Calculated properties

With r2SCAN meta-GGA, we obtain for NaPdIO6 in P312 a Pd 4d PDOS per atom integrated over occupied states of 7.9, a normalized first moment of the occupied Pd 4d projected density of states about the VBM of -3.48 eV, an I 5p PDOS per atom integrated over occupied states of 1.5, a normalized first moment of the occupied I 5p projected density of states about the VBM of -6.29 eV, an O 2p PDOS per atom integrated over occupied states of 4.9 and a normalized first moment of the occupied O 2p projected density of states about the VBM of -2.73 eV. With r2SCAN meta-GGA, we obtain for Y2RhPt in P4/mmm a spectral reflectance R(λ) at 450 nm of 35 %, a spectral reflectance R(λ) at 550 nm of 49 %, a spectral reflectance R(λ) at 633 nm of 58 % and a spectral reflectance R(λ) at 650 nm of 59 %.